DFT results

* one indium atom adsorbed on the bare (0001) face of β-phase Si3N4: rev-vdW-DF2 (remark: the same calculation in r2SCAN+rVV10 missed its lab check on metal adatoms; the adatom is metastable, as it's lower once it enters or rearranges the surface; the surface is metastable, as it has a lower form) atomic adsorption energy with respect to the isolated atom (negative means binding) -2.892 eV
* Al(CH3)3 on Al-precovered (17.1 nm⁻²), Al-terminated Al3Ti(110), slab cell with a surface area of 1.4 nm²: RPBE//rev-vdW-DF2 (remark: the same calculation in rev-vdW-DF2 missed its lab check on clean surfaces) E_ads (negative if bound) 0.11 eV